compound	symmetry	system	theory	result
orthorhombic MgIn2GeN4	Pmn2_1	-	r²SCAN	mean atomic volume 13.6 A^3/atom
Zr4AlC3	P63/mmc	-	revTPSS	E_form -0.88 eV atom⁻¹
rhombohedral ScIn31O48	R3	-	r2SCANh	E_form -1.89 eV atom⁻¹
hexagonal BaAg3Ga2	P6/mmm	-	r²SCAN	mean atomic volume 22.1 A^3/atom
tetragonal La2Pt3GaSi4 (111) surface	P-4m2	-	r²SCAN	E_surf 1.32 J m⁻²
rhombohedral PbGaO2 (01-15) surface	R-3m	-	r²SCAN	E_surf 0.09 J m⁻²
ZnGaPS	P3m1	-	DD-r2SCANH with spin-orbit coupling	calculated electronic band gap 2.30 eV
Al10Si2O19	Pm	gap: HSE06	the Bethe-Salpeter equation (on r2SCAN's bands)	BSE binding energy of the lowest singlet exciton 0.667 eV; splitting between the lowest singlet and the first non-dark singlet 172 meV
Bi3NbO7	C2221	-	r2SCAN+rVV10	mean atomic volume 14.7 A^3/atom
tetragonal ordered Mg0.5Cd0.5SiP2	I-4	-	r2SCAN+rVV10	elastic shear modulus 40 GPa; modulus of elasticity in tension 103 GPa
monoclinic SrHf15Si16	Cm	-	r²SCAN	density ρ 9.60 g/cc; energy relative to the most stable decomposition products 77 meV atom⁻¹; E_coh per atom 6.13 eV atom⁻¹; DOS at E_F 0.28 per eV per atom
tetragonal KSr2BiF8 (112) surface	I4/mmm	-	r²SCAN	ionization potential 7.35 eV